First-principles data

At the r2SCAN meta-GGA level, NdPdAs (#194) shows an ω$_{p}$ of 2.0 eV, a root mean square electron velocity on the Fermi surface of 0.33 ×10⁶ m/s, a logarithmic moment ω$_{ln}$ of the Eliashberg function of 9.5 meV, an α²F(ω)/ω-weighted RMS phonon energy of 12 meV, a λ⟨(ħω)²⟩ of 45 meV² and a phonon energy ħω where cumulative λ(ω) reaches λ/2 of 10 meV.
At the r2SCAN meta-GGA level, Sc$_{3}$Zr$_{5}$N$_{8}$ (#166) shows a plasma frequency along the a axis of 6.7 eV and a plasma frequency ω$_{p}$ along c of 6.4 eV.
According to r2SCAN meta-GGA, ScCo2Si2 (I4/mmm) has a plasma frequency along the a axis of 3.5 eV and a plasma frequency ω$_{p}$ along c of 5.1 eV.
At the r2SCAN meta-GGA level, ThPd$_{2}$Ge$_{2}$ (#139) shows a plasma frequency along the a axis of 4.4 eV and a plasma frequency ω$_{p}$ along c of 6.2 eV.
At the r2SCAN meta-GGA level, Ta$_{2}$AlC MAX phase (#194) shows an ω$_{p}$ of 5.0 eV, a root mean square electron velocity on the Fermi surface of 0.67 ×10⁶ m/s, a logarithmic moment ω$_{ln}$ of the Eliashberg function of 22 meV, an α²F(ω)/ω-weighted RMS phonon energy of 37 meV, a λ⟨(ħω)²⟩ of 430 meV² and a phonon energy ħω where cumulative λ(ω) reaches λ/2 of 18 meV.
According to PBEsol + spin-orbit coupling, ZrAuGa (#187) has an ω$_{p}$ of 2.5 eV, a root mean square electron velocity on the Fermi surface of 0.33 ×10⁶ m/s, a density of states at the Fermi level for both spins of 0.37 per eV per atom, an electron–phonon coupling constant λ of 0.29, a λ$_{tr}$ of 0.28 and a λ$_{tr}$-weighted median phonon energy of 12 meV.
According to PBEsol + spin-orbit coupling, CsCl-type TaW has an ω$_{p}$ of 8.0 eV, a root mean square electron velocity on the Fermi surface of 0.69 ×10⁶ m/s, a density of states at the Fermi level for both spins of 0.85 per eV per atom, an electron–phonon coupling constant λ of 0.38, a λ$_{tr}$ of 0.36 and a λ$_{tr}$-weighted median phonon energy of 19 meV.
According to r2SCAN meta-GGA, Sc$_{4}$Se$_{3}$S$_{2}$ (#12) has an ω$_{p}$ of 3.2 eV, a root mean square electron velocity on the Fermi surface of 0.45 ×10⁶ m/s, a density of states at the Fermi level for both spins of 0.41 per eV per atom, an electron–phonon coupling constant λ of 0.39, a λ$_{tr}$ of 0.47 and a λ$_{tr}$-weighted median phonon energy of 19 meV.